First-principles data

The band of the antisymmetric C-H stretch of CH3 bonded to two Al (the lower in wavenumber of 2 such; one mode per cell) at the reacting site after the step O-SiMe3* + Al2Me6 → O-Al2Me5* + SiMe4 (earlier: SiMe3(NMe2) binds at O-H and loses NMe2 as HNMe2) on α-cristobalite SiO₂(101) with a single-silanol density of 4.9 nm⁻² (1.6 nm² surface cell) was studied in DFT-PBEsol (remark: not checked against measurements; the product may have lower forms), where its IR intensity per cell with the field normal to the surface equals 0.0 km/mol.